Computed values

According to hybrid DFT (HSE06), monoclinic GeN$_{2}$Br$_{2}$ (space group C2/m) has a computed VBM–CBM gap of 3.16 eV.
According to DFT (r2SCAN), hexagonal Ir$_{6}$Sn$_{5}$B$_{2}$ (space group P$\bar{6}$2m) has a number of 2p electrons per boron atom in filled states of 2.5 and a normalized first moment of the occupied B 2p projected density of states about E$_{F}$ of -5.65 eV.